Computed values

formula	symmetry	case	theory	result
Ag2Cu3Zn	P4/mmm	-	PBEsol	frequency of the lowest Γ-point optical mode (negative values denote imaginary frequencies) 80.08 cm⁻¹
RbKS5	Cm	under an applied pressure of 4.5 GPa	r2SCAN	frequency of the lowest Γ-point optical mode (negative values denote imaginary frequencies) 61.28 cm⁻¹; one-third of the trace of the high-frequency dielectric tensor 4.535; zero-frequency electronic refractive index (directional average) 2.129